According to r²SCAN, Co2Fe8Ge (#2) has a B0 of 174 GPa.
At the HSE06 level, HP-bismuth sesquioxide shows a calculated band gap of 2.63 eV. As measured, Bi2O3 (P21/c) has a band gap of 2.8 eV (approximate).
According to the study of a defect (r2SCAN, against HSE06's band edges), a Zn_i center in CuInSe4Sn (#82) has a mid-gap defect formation energy in the most favourable chemical-potential limit of 0.71 eV and an interstitial E_f at EF = Eg/2 (elemental chemical potential) of -0.62 eV.
According to r²SCAN, a H_i center in Mn2P2Sr (#139) has a binding energy (BE) of one additional H atom of -0.94 eV, a ΔV_rel(H_i) of 2.1 Å³ and a change in total magnetic moment of the cell on adding one H atom of 1 Bohr magnetons.
According to r²SCAN, Bi2CaLa2 (#127) has a B0 of 48 GPa.
According to HSE06, AgCuSnTe4Zn (#82) (carriers: holes) has a minimum effective mass of holes over all directions at the HSE06 level of 0.41 m_0, a HSE06 hole effective mass along the heaviest direction of 0.42 m_0, an assured hole DOS mass mdh calculated with the HSE06 hybrid functional of 0.60 m_0, a Nv*K* for holes (HSE06) of 1.7, an assured hole Fermi surface complexity factor (HSE06) of 1.7 and a minimum vertical separation between the two highest valence bands near the VBM (HSE06) of 0.00 eV.
At the r2SCAN+rVV10 level, wurtzite zinc monoselenide shows a formation energy of -0.82 eV atom⁻¹. Measurements on ZnSe (F-43m) find a formation enthalpy of -163 kJ/mol.
At the optB86b-vdW level, ScSe4Te (#12) shows a total magnetic moment per atom of 0.00 Bohr magnetons per atom.
According to r2SCAN+rVV10, a (01-12) slab of MgCN2 (magnesium carbodiimide) (#166) has a surface energy per unit area of 0.69 J m⁻².
According to r²SCAN, a (0 1 2) slab of CuFe2Ge2 (#51) has a surface energy per unit area of 1.58 J m⁻².
According to rev-vdW-DF2, BiScTe3 (#160) has a V/N of 32.0 Å3/atom.
At the r²SCAN level, N3Nb2 (#62) shows a Wulff shape elongation of 1.01 and a Wulff crystal sphericity of 0.92.